Simulation summary

Formula	Symmetry	Case	Method	Remark	Result	experiment
AsPN₂F₄	Cm, monoclinic	-	PBE+D3(BJ)	doubtful	orientationally averaged effective hole mass (harmonic average) 3.201 mₑ	-
Sn₃ZrS₄Se₄	P-3m1, trigonal	on the lattice of Sn3GeS4Se4	rev-vdW-DF2	-	orientationally averaged effective hole mass (harmonic average) 0.526 mₑ	-
ordered Mg₀.₅Cd₀.₅SnO₃	R3, rhombohedral	+4.5% uniaxial strain along [0001]	r²SCAN	-	orientationally averaged effective hole mass (harmonic average) 2.146 mₑ; strain energy 11.98 meV atom⁻¹; uniaxial stress σ (positive in tension) 7.326 GPa	-
TiWO₅	I4mm, tetragonal	-	DFT-LDA	doubtful	orientationally averaged effective hole mass (harmonic average) 1.398 mₑ	-
ordered Al₂S₁.₅Se₁.₅	P2/m, monoclinic	+1.5% uniaxial strain along [100]	PBE+D3(BJ)	doubtful	orientationally averaged effective hole mass (harmonic average) 0.571 mₑ	-
orthorhombic calcium titanate	Pnma, orthorhombic	+2% biaxial strain in the (001) plane	r²SCAN	doubtful	orientationally averaged effective hole mass (harmonic average) 3.191 mₑ	-
Nb2O5	Pmmn	-	r²SCAN	-	orientationally averaged effective hole mass (harmonic average) 2.139 mₑ	-
aluminum antimonide	-	-1.5% biaxial strain in the (001) plane	GGA-PBE	-	orientationally averaged effective hole mass (harmonic average) 0.170 mₑ; strain energy 3.468 meV atom⁻¹; mean in-plane stress σ_∥ (positive = tensile) -1.256 GPa	unstrained AlSb (F-43m): hole mass = 0.4 m_e (mean value)